DFT results

Within r²SCAN+rVV10, the tetragonal BaTiO3(100)/tetragonal Rb2HgO2(001) interface, fit 2 is found to have a work of separation W_sep of 0.705 J/m2, a shortest interfacial contact distance of 1.82 Å and an interfacial dipole of 1.81 eV.
the hexagonal WSe2(0001)/palmierite-type Ba3P2O8(0001) interface was studied in r²SCAN+rVV10, where its work of separation W_sep equals 0.329 J/m2, its shortest interfacial contact distance equals 3.61 Å and its interfacial dipole equals 0.431 eV.